CGaTi6 [R-3], (11-20) surface, t_film = 11.6 Å / vdW-DF2 (remark: doubtful: it includes the strain energy of another functional's geometry) / surface formation energy: 1.8 J/m2
Pt2AuGa2 [P4/mbm], (100) surface, 11.1 Å film / HSE06 (remark: doubtful: it includes the strain energy of another functional's geometry) / surface formation energy: 1.4 J/m2
Sr2IrN2 [I4/mmm], (001) surface, 6.2 Å film / r2SCAN / surface formation energy: 0.8 J/m2
ordered Cs0.5Li0.5Cl [P4/nmm], (100) surface, t_film = 12.1 Å / HISS (remark: doubtful: it includes the strain energy of another functional's geometry) / surface formation energy: 0.2 J/m2
AuB2Zr2 [Cmmm], (110) surface, t_film = 6.1 Å / HSE06 (remark: doubtful: it includes the strain energy of another functional's geometry) / surface formation energy: 2.7 J/m2
CFFrO3Pb [P-6m2], (11-20) surface, t_film = 13.5 Å / HSE06 (remark: doubtful: the cells may differ in a second way, such as a distortion that only some of them made, so their differences needn't come from the stated change) / surface formation energy: 0.1 J/m2
NiSn5Y3 [P-62m], (10-10) surface, t_film = 13.3 Å / PBEsol / surface formation energy: 0.6 J/m2
Pd5Se [C2/m], (010) surface, t_film = 4.3 Å / PBEsol / surface formation energy: 1.2 J/m2
Ba3CaSr2 [Cmmm], (100) surface, t_film = 13.3 Å / HSE06 (remark: doubtful: it includes the strain energy of another functional's geometry) / surface formation energy: 0.3 J/m2
CsRbPtC2 [P3m1], (11-20) surface, 11.0 Å film / rev-vdW-DF2 (remark: doubtful: it includes the strain energy of another functional's geometry) / surface formation energy: 0.4 J/m2
NV2Zn [R-3m], (11-20) surface, t_film = 5.7 Å / optB88-vdW (remark: doubtful: it includes the strain energy of another functional's geometry) / surface formation energy: 2.6 J/m2
AgLaYZn [P4mm], (110) surface, t_film = 5.1 Å / HSE06 (remark: doubtful: it includes the strain energy of another functional's geometry) / surface formation energy: 1.0 J/m2